Simulation summary

Task: estimate the r2SCAN+rVV10 result for Cr₂OSCl₂ (space group #25).
Answer: total magnetic moment per atom 1.00 μB per atom

Task: estimate the DFT (PBE) result for δ-WN (space group P-6m2) (+3% biaxial strain in the (0001) plane, other dimensions held).
Answer: mean density of states in a window of roughly ±0.2 eV centred on EF 0.548 states/eV per atom, avg. Fermi velocity vF 6.582 10⁵ m/s, ΔE vs. the undeformed cell 43.36 meV per atom and average of the two in-plane principal stresses (tension taken as positive) 21.49 GPa

Q: What does optB88-vdW give for a sheet of Bi2Sb2STe5 (remark: doubtful)?
A: The E_vac − E_CBM is 4.90 eV.

Task: estimate the DFT (r2SCAN) result for TaVO₅ (space group #6).
Answer: hole effective mass (harmonic mean over directions) 2.009 m₀

Q: What does BLYP+D3 give for Si2N2O (space group Cmc21) (+2% uniaxial strain along [100], other dimensions held)?
A: The hole effective mass (harmonic mean over directions) is 1.832 m₀.

Task: estimate the SevenNet-l3i5 (machine-learned potential) result for Pb₃ZrSn₂O₉ (space group #38) (remark: without LO-TO splitting).
Answer: highest-frequency Γ mode without LO–TO splitting 712 cm⁻¹

Task: estimate the RPBE result for m-hafnium(IV) oxide (remark: doubtful: it includes the strain energy of another functional's geometry).
Answer: heat of formation -3.36 eV/atom
In the lab, it shows a formation enthalpy of -1144.7 kJ/mol (monoclinic, 298 K).

Q: What does DFT (PBE) give for cubic CaVO₃ (space group #221)?
A: The mean density of states in a window of roughly ±0.2 eV centred on EF is 0.323 states/eV per atom and the spin polarization around the Fermi energy is 13.88 %.